Computed values

Within r²SCAN+rVV10, the reaction Mo(CO)6 → Mo(CO)5* + CO at a full inhibitor layer of (dimethylamino)trimethylsilane (bound by SiMe3(NMe2) + H* → SiC3H9* + C2H7N; 2.8 per nm²) on OH-terminated amorphous SiO2 (4.1 OH nm⁻²) (1.45 nm² cell) (remark: one patch of a glass that a learned potential made; the slab has a lower form) is found to have a reacting Mo-O distance at the transition state of 3.71 Å and a reacting Mo-C distance at the transition state of 3.36 Å.